DFT results

| formula | symmetry | case | theory | average coefficient of linear thermal expansion between 300 K and 1600 K from MD simulations using a universal machine-learning potential [×10⁻⁶ K⁻¹] | largest minus smallest linear CTE along the crystallographic axes (300 to 1600 K, molecular dynamics with a foundation potential) [×10⁻⁶ K⁻¹] |
|---|---|---|---|---|---|
| TiNb4Sn2Si | I4/mcm | temperature: 1600 | PET-MAD | 9.7 | 4.7 |